SnHgAgCuS4 (space group I-4, tetragonal) was studied in M05-2X, where its computed band gap equals 3.2 eV.
RbReCl6 (space group R-3) was studied in r2SCAN+D3(BJ)-ATM, where its computed band gap equals 0.0 eV.
ordered Si0.5Ge0.5O2 (space group Cc, monoclinic) ((001) biaxial strain, ε = -0.8%) was studied in r2SCAN-L, where its computed band gap equals 4.9 eV.
MgYPdAu intermetallic (space group F-43m, cubic) was studied in LAK, where its computed band gap equals 0.0 eV.
α-SnS ((001) biaxial strain, ε = -2.25%) was studied in CAM-B3LYP, where its computed band gap equals 3.8 eV. In experiments on unstrained SnS (Pnma), the band gap is 1.1 eV.
Mg2Te3O (space group P21, monoclinic) was studied in DFT-HSE06, where its computed band gap equals 1.6 eV.
Within DFT-HSE06, GaAl3SbAs3 (space group R3m) (-2.4% uniaxial strain along [1-100]) is found to have a computed band gap of 0.8 eV.
BeZn2SeTe2 (space group P63mc) (on the lattice of BeZn2STe2) was studied in DFT-HSE06, where its computed band gap equals 1.9 eV.